Task: estimate the PBE+D3(BJ) result for a neutral oxygen vacancy (VO) (site 3 of 4) in SnGe₂SiO₈ (Imm2, orthorhombic) (36-atom cell, chemical potentials of the pure elements) (remark: doubtful: it includes the strain energy of another functional's geometry).
Answer: defect formation enthalpy ΔH_f 3.59 eV

Q: What does GGA-PBE give for a neutral carbon interstitial (Cᵢ) in TaSiC₂ (P6₃mc, hexagonal) (32-atom cell, chemical potentials of the pure elements)?
A: The defect formation enthalpy ΔH_f is 2.27 eV.

Task: estimate the SevenNet-0+D3(BJ) (machine-learned potential) result for a neutral arsenic-on-antimony antisite (AsSb) (site 2 of 2) in Ga₃As₂Sb (P3m1, trigonal) (36-atom cell, chemical potentials of the pure elements).
Answer: defect formation enthalpy ΔH_f -0.54 eV

Task: estimate the GGA-PBEsol result for a neutral H interstitial in Pt2AgZn (Pmmm) (under +1% of biaxial strain in the (100) plane ({100} on the underlying tetragonal axes), 32-atom cell, from the pure elements).
Answer: defect formation enthalpy ΔH_f -0.14 eV

Task: estimate the GGA-PBEsol result for a neutral silicon vacancy (VSi) (site 2 of 4) in SnSi₄C₅ (R3m, rhombohedral) (40-atom cell, chemical potentials of the pure elements).
Answer: defect formation enthalpy ΔH_f 7.14 eV

Task: estimate the r²SCAN result for a neutral Ga vacancy in Mg3GaAlO6 (R3m) (44-atom cell, from the pure elements).
Answer: defect formation enthalpy ΔH_f 9.34 eV

Q: What does GGA-PBE give for a neutral Sb vacancy in Al2PSb (P-4m2) (32-atom cell, from the pure elements)?
A: The defect formation enthalpy ΔH_f is 2.30 eV.

Task: estimate the PET-OMat-S+D3(BJ) (machine-learned potential) result for a neutral bismuth-on-zirconium antisite (BiZr) in BiCoZr (F-43m, cubic) (48-atom cell, chemical potentials of the pure elements).
Answer: defect formation enthalpy ΔH_f 2.71 eV

Q: What does SevenNet-l3i5 (machine-learned potential) give for a neutral indium-on-arsenic antisite (InAs) (site 2 of 3) in AlInPAs (Pm, monoclinic) (24-atom cell, chemical potentials of the pure elements)?
A: The defect formation enthalpy ΔH_f is 2.22 eV.

Q: What does MACE-MPA-0+D3(BJ) (machine-learned potential) give for a neutral titanium vacancy (VTi) in barium titanium oxide (BaTiO₃) (Pm, monoclinic) (30-atom cell, chemical potentials of the pure elements)?
A: The defect formation enthalpy ΔH_f is 13.81 eV.

Task: estimate the LDA result for a neutral germanium vacancy (VGe) (site 8 of 9) in Ge₉Si₇ (Pm, monoclinic) (supercell size: 32 atoms, chemical potential limit: Ge-rich) (remark: doubtful: it includes the strain energy of another functional's geometry).
Answer: defect formation enthalpy ΔH_f 2.65 eV

Task: estimate the revPBE result for a neutral zirconium interstitial (Zrᵢ) in In₆Au₆Zr₃Hf (Fmm2, orthorhombic) (32-atom cell, chemical potentials of the pure elements) (remark: doubtful: it includes the strain energy of another functional's geometry).
Answer: defect formation enthalpy ΔH_f 1.99 eV

Task: estimate the GGA-PBE result for a neutral Sc-on-Al antisite (5-fold site) in ScAl3O6 (P-3m1) (40-atom cell, from the pure elements) (remark: doubtful: it includes the strain energy of another functional's geometry).
Answer: defect formation enthalpy ΔH_f 0.01 eV

Q: What does MS2 give for a neutral oxygen vacancy (VO) (4-fold site) in SnSiO₄ (Cmmm, orthorhombic) (24-atom cell, chemical potentials of the pure elements) (remark: doubtful: it includes the strain energy of another functional's geometry)?
A: The defect formation enthalpy ΔH_f is 3.97 eV.

Task: estimate the LDA result for a neutral scandium vacancy (VSc) (site 1 of 2) in GeSc₄Te₇ (P-3m1, trigonal) (36-atom cell, chemical potentials of the pure elements) (remark: doubtful: it includes the strain energy of another functional's geometry).
Answer: defect formation enthalpy ΔH_f 4.93 eV

Task: estimate the PET-OMat-S (machine-learned potential) result for a neutral C vacancy (site 1 of 5) in Ta2Nb2TiC5 (Cm) (30-atom cell, from the pure elements).
Answer: defect formation enthalpy ΔH_f 0.28 eV